First-principles data

compound; space group; case; theory; remark; result
L10 CuNi; P4/mmm; -; r²SCAN; doubtful; net magnetization 0.2 μB/atom
ZnSiN2 (zinc silicon nitride); No. 160; (11-20) surface, t_film = 7.7 Å; PBE0@PBE; -; electron affinity χ 3.7 eV
AlAs2Ga; No. 8; (010) surface, t_film = 8.0 Å; MS2; -; calculated direct gap Eg,dir 1.652 eV
Co3Cu; No. 221; (111) surface, t_film = 8.2 Å; GGA-PBEsol; doubtful; "density of states within about 0.2 eV of the Fermi energy 1.007 states/eV per atom; spin polarization near the Fermi level -62.00 %"